Simulation summary

Ta(NH)Cl3_ad on N-term. ε-TaN(10-11)
functional: rev-vdW-DF2
remark: some starts fell apart, so it may be short-lived
minimum bond length from adsorbed-species tantalum to surface nitrogen: 2.23 angstrom
shortest bond between an Ta atom of the adsorbate and an Ta atom of the surface: 2.89 angstrom
minimum bond length from adsorbed-species chlorine to surface tantalum: 2.47 angstrom
minimum bond length from adsorbed-species nitrogen to surface tantalum: 2.12 angstrom
max. Ta-Cl bond length (adsorbate): 2.48 angstrom
Ta–N bond length in the adsorbate: 2.06 angstrom

hexagonal Ru (P63/mmc), Si randomly substituted for Ru, 3.1 per 100 lattice sites
functional: DFT (PBEsol)
typical d_NN(Si–Si): 3.74 angstrom
typical nearest-neighbor distance from Si to Ru: 2.60 angstrom
typical d_NN(Ru–Ru): 2.61 angstrom

excess Ir atom in non-crystalline Si3N4, Fermi level at mid-gap
functional: DD-PBE0 on r²SCAN geometries
remark: not checked against measurements; a learned potential made the glass; no lower charge was tried; the guest binds to a flaw of the glass in some cells
charge state with the lowest formation energy: -1 e

gas-phase dissociative electron attachment e⁻ + InH3(NHMe2) → InH2(NHMe2) + H⁻
functional: CCSD(T)//ωB97X-D3(BJ)
remark: not checked against measurements
thermodynamic threshold (T = 0 K): 2.47 eV

the gas-phase dissociative ionization e⁻ + ZnMe2(SMe2) → ZnMe(SMe2) + CH3⁺ + 2 e⁻
functional: B2GP-PLYP-D3(BJ)//ωB97X-D3(BJ)
remark: not checked against measurements
thermodynamic threshold (T = 0 K): 12.88 eV

3C-SiC (F-43m), Sn on Si's site, neutral, 1e20 defects/cm³
functional: PBEsol (partly with r²SCAN force constants) + T-matrix and Boltzmann transport
remark: the same calculation in r2SCAN missed its lab check; may not be converged in the phonon mesh; from a small supercell, whose images affect the defect strongly
lattice thermal conductivity at 300 K with defect scattering from the mass difference only: 194 W/(m·K)
lattice thermal conductivity at 300 K with defect scattering from force-constant changes only: 377 W/(m·K)

amorphous In-Ga mixed oxide with a molar In-to-Ga ratio of 3:1, O atom (bonded to 2 In and 1 Ga; 2.46 Å from the defect) at interstitial H (charge -1; as H on metal; nearest metals Ga at 1.5 Å, Ga at 3.0 Å, In at 3.0 Å, Ga at 3.1 Å and Ga at 3.2 Å)
functional: DFT (r2SCAN)
remark: not checked against measurements; a learned potential made the glass; usually not the lowest form at this charge; without the cell's charged background, about 0.2 eV higher per unit of positive charge; with the core hole its sign may differ
initial-state chemical shift of the O 1s binding energy from its mean in the defect-free film: -0.15 eV
initial-state ΔBE(O 1s) vs. the same atom without the defect: -0.06 eV

amorphous-phase InGaZnO4, O atom (neighbours Ga at 1.87 Å (which has 4 O), In at 2.16 Å (5 O), In at 2.21 Å (5 O), In at 2.36 Å (5 O); 2.32 Å from the defect) at interstitial H (charge -1; as H on metal; nearest metals In at 2.1 Å, In at 2.1 Å, Zn at 2.7 Å, Ga at 2.7 Å and In at 2.7 Å)
functional: r²SCAN ΔSCF
remark: not checked against measurements; a learned potential made the glass; usually not the lowest form at this charge; without the cell's charged background, about 0.2 eV higher per unit of positive charge
O 1s core-level shift (CLS) from the mean O binding energy in the pristine film: -0.06 eV

monoclinic P21/c Hf0.5Zr0.5O2 with 3.12% cation-site Pb doping and 1.56% of O sites vacant for charge compensation, stress-free, one quasi-random Zr16Hf15PbO63 cell
functional: HSE06 on r²SCAN+rVV10 geometries
remark: not checked against measurements
energy relative to the polar orthorhombic Pca2_1 phase: -47.8 meV per formula unit

GaN, interstitial Mo (Mo(i)), net spin 3 μB at charge +3 and 2 μB at charge +2
functional: HISS
remark: from an extrapolated curve; such barriers missed their lab check, and real ones can be far lower
height of the crossing point above the initial-state minimum in the configuration coordinate diagram, electron capture at q = +3: 0.79 eV

dried amorphous SiO2 surface with strained, exposed Si and a free OH density of 1.4 nm⁻², S atom (in C2H5S; bonded to C, and to Si of the surface; accepting an H bond from O) of reacted EtSH (split into C2H5S (on Si) and H (on O)), coverage 0.69 per nm²
functional: HSE06 ΔSCF on r²SCAN+rVV10 geometries
remark: its lab check passed, but had no case like this; one small patch, and a learned potential made the glass; the surface is metastable, as it has a lower form; other products may be lower
S 2p3/2 BE (vs. E_vac of the adsorbate-free surface, one-point calibration to experiment): 168.27 eV

uncovered (110) face of molybdenum, C atom (bonded to 3 H and C; C-C 1.52 Å) of intact adsorbed ZnEt2, coverage 0.89 per nm²
functional: RPBE ΔSCF on r²SCAN+rVV10 geometries
remark: not checked against measurements; at best metastable, as a reacted form is lower
binding-energy shift of the C 1s XPS peak, vacuum-referenced by adding the adsorbate-free surface's work function, relative to C attached to 3 H and one C in gas-phase ZnEt2: -1.38 eV

clean monoclinic HfO2(-111) substrate after HCOOH adsorption, coverage 0.76 per nm², reacted: split into CHO2 (on Hf) and H (on O), 1 O-H bond opened
functional: RPBE-D3//r²SCAN+rVV10
remark: other products may be lower
reactive adsorption energy E_ads vs. gas-phase adsorbate (more negative = stronger binding): -2.24 eV

gas-phase reaction Ru(C2H5)Cp(CO)2 + cyclo[OSiH2OSiH2] → Ru(OSiH2OSiH2CH2CH3)Cp(CO)2, second reactant: a molecular model of a siloxane ring of two Si; surface modeled: silica
functional: PBE0-D3(BJ)//ωB97X-D3(BJ)
remark: not checked against measurements; part of the path wasn't followed, so the barrier may be higher
activation enthalpy at 298 K relative to the separated reactants on the singlet surface: 180.2 kJ/mol

amorphous In-Ga mixed oxide with a molar In-to-Ga ratio of 1:1, O atom (bonded to 1 In and 3 Ga at 1.90 to 2.26 Å), defect-free, quenched sample 1
functional: r²SCAN with semicore states
remark: such values missed their lab check; a learned potential made the glass
NQCC C_Q for ¹⁷O: -3.57 MHz

the reaction MoF6* + SiH3* → MoF5* + SiH3F* on Si-terminated Mo3Si(110)
functional: optB88-vdW//rev-vdW-DF2
remark: this method puts whole depositions too far uphill
reaction energy E_rxn, non-interacting separate adsorbates: -1.45 eV

N-doped amorphous Ga-Zn-O (one N_O, Ga:Zn = 2:1), at an O site originally bonded to Ga at 1.84 Å, Ga at 1.86 Å, Ga at 1.89 Å, Fermi level at the conduction band minimum, against ½N2 and ½O2
functional: DD-PBE0
remark: a learned potential made the glass; not checked against measurements, and a related check on crystals missed; a single hole may be bound too weakly; one site in one model
formation energy in charge state 0: 4.56 eV

gas-phase dissociative electron attachment e⁻ + BH2(OEt) → BH(OEt)⁻ + H
functional: ωB97M-V//ωB97X-D3(BJ)
remark: not checked against measurements
thermodynamic threshold (T = 0 K): 4.31 eV

Zr-alloyed SrTiO3 perovskite with 1 Zr on the Ti sublattice per 4 formula units, (001) film at -3% biaxial strain, space group P4, pseudocubic axes a ≤ b
functional: PBEsol on r²SCAN+rVV10 geometries
remark: not checked against measurements; for one orientation of the dopants
average Born effective charge of Sr along the a axis: 2.47 e
average Sr Born charge Z* parallel to b: 2.47 e
Born effective charge along c averaged over all Sr ions: 2.67 e
average Born effective charge of Zr along the a axis: 6.51 e
average Zr Born charge Z* parallel to b: 6.51 e
Born effective charge along c averaged over all Zr ions: 6.17 e

gas-phase reaction SiBr → Si + Br
functional: PBE0-D3(BJ)
bond dissociation enthalpy (BDE) at 298 K: 367.7 kJ/mol
entropy of reaction at 298 K and 1 bar: 95 J/(mol K)

Ca/Zr co-substituted wurtzite AlN with cation-site fractions of 16.7% Ca and 16.7% Zr, (0001) film at -1% biaxial strain, one quasi-random Al32Ca8Zr8N48 cell
functional: DFT (PBEsol)
remark: not checked against measurements
cell length a: 3.277 angstrom
c lattice parameter: 5.194 angstrom

bare Si(100), with buckled dimers (p(2×2)), surface Si atom (bonded to 3 Si, and to Zr of the adsorbate; 0.1 Å below the adsorbate-free surface's top heavy atom; one of 2 alike) beside intact adsorbed Zr(NMe2)4, coverage 0.85 per nm²
functional: PBEsol ΔSCF on r²SCAN+rVV10 geometries
remark: its lab check passed, but had no case like this
Si 2p3/2 BE (vs. E_vac of the adsorbate-free surface, one-point calibration to experiment): 103.87 eV
ΔBE(Si 2p3/2) vs. the substrate peak: -0.47 eV

D022 Ni3Ta, averaged over orientations, single crystal with fully diffuse surfaces
functional: r²SCAN + a Boltzmann size-effect model
remark: not checked against measurements; its bulk resistivity comes from a calculation that missed its lab check
electrical resistivity as a 5 nm thin film at 295 K: 22.5 uOhm cm
electrical resistivity as a 10 nm thin film at 295 K: 16.3 uOhm cm
electrical resistivity as a 20 nm thin film at 295 K: 12.9 uOhm cm
electrical resistivity as a 50 nm thin film at 295 K: 10.8 uOhm cm

rammelsbergite (As2Ni) (Pnnm), r2SCAN structure, axes c < a < b
functional: LAK
Sharvin conductance per unit area through the (001) plane: 0.411 ×10¹⁵ S/m²
Sharvin conductance per unit area through the (100) plane: 0.345 ×10¹⁵ S/m²
Sharvin conductance per unit area through the (010) plane: 0.375 ×10¹⁵ S/m²
Sharvin conductance per unit area through the (110) plane: 0.366 ×10¹⁵ S/m²
Sharvin conductance per unit area through the (101) plane: 0.417 ×10¹⁵ S/m²
Sharvin conductance per unit area through the (011) plane: 0.409 ×10¹⁵ S/m²

monoclinic Al3N4Y (Cm), As-for-N substitution (AsN), an ordered alloy, on the 2a site with 4 Al neighbours at a mean 2.02 Å
functional: hybrid DFT (HSE06)
nearest-neighbour As–Al distance, charge state 0: 2.42 angstrom
off-center distance of the As dopant, charge state 0: 0.18 angstrom

Ir ad-cluster of 4 atoms on Ir(111), lowest form found, unreacted with the surface
functional: DFT (PBEsol)
remark: the same calculation in r2SCAN+rVV10 missed its lab check; a larger cell may hold a lower, longer shape
average adatom–adatom binding energy per atom of the cluster, isolated-adatom reference (positive = attractive): 0.78 eV
E_detach (one atom to an isolated adatom): 1.02 eV
energy per atom above the bulk-metal reference: 1.47 eV
binding energy per atom relative to free atoms (positive = bound): 6.91 eV
energy to split into supported clusters of 2 and 2 atoms: 1.39 eV

the 180° domain wall on (21-30) in wurtzite MgS, an IDB* with a kink every 2½ cells, whose step moves those kinks, at -3% biaxial strain across the polar axis
functional: r²SCAN+rVV10
average magnesium bond length within a domain: 2.419 angstrom
mean bond length of Mg at the wall: 2.412 angstrom
average bond distance around Mg in the transition state of domain-wall migration: 2.407 angstrom

unsupported 5-cation-layer Hf0.5Zr0.5O2 (-111) slab cleaved from the monoclinic P21/c phase, Hf and Zr in alternate planes, with 1 × (O added as a peroxide) on each face per 44 Å² cell
functional: r²SCAN+rVV10
remark: not checked against measurements; the k-mesh can miss a band edge
depth of the valence band maximum below the higher of the two surface vacuum levels: 7.27 eV
ionization energy of the surface with the lower vacuum level: 7.24 eV
χ (face with higher E_vac): 3.19 eV
E_EA on the low-vacuum-level side of the slab: 3.16 eV
calculated energy gap (counting any surface states): 4.08 eV

amorphous In-Ga-Zn oxide (In:Ga:Zn = 5:1:6), O atom (bonded to 1 Ga and 3 Zn; 2.92 Å from the defect) at interstitial H (charge +1; as a hydroxyl; nearest metals Zn at 2.6 Å, Zn at 2.6 Å, In at 2.6 Å, Zn at 2.8 Å and Zn at 2.8 Å)
functional: DFT (r2SCAN)
remark: such values missed their lab check; a learned potential made the glass; includes a lasting rearrangement of the glass
NQCC C_Q for ¹⁷O: -2.73 MHz
EFG tensor asymmetry: 0.51

H_i near the a-HfO2/1L-WSe2 interface, 0.3 Å into the monolayer WSe2 from interface 1, bonded to 1 O at charge +1, bonded to 1 Hf at charge -1, Fermi level at the VBM of monolayer WSe2, against H2 molecules
functional: HISS
remark: one site in one model; its depth differs with its charge; not checked against measurements
defect formation energy in charge state +1: -0.91 eV
defect formation energy in charge state -1: 1.91 eV

Cu_Rh at the Σ3 (111)[1-10] STGB in CsCl-type RhAl, one solute atom per 0.61 nm²
functional: DFT (r2SCAN)
remark: not checked against measurements; the solute relaxes over 1 Å off that site
minimum segregation energy over all sites, relative to a substitutional site in bulk RhAl (negative if bound): -0.55 eV

free-standing α-Al2O3(01-12) thin film (corundum, R-3c, 5 cation layers), indexed on a 4.8 × 4.8 × 13.0 Å cell, bare
functional: r²SCAN on r²SCAN+rVV10 geometries
remark: not checked against measurements
surface energy per unit area (mean of both faces): 2.37 J/m2
energy relative to the bulk α (corundum, R-3c) phase: 717.8 meV per cation
size of the vacuum-level shift from one face to the other: 1.88 eV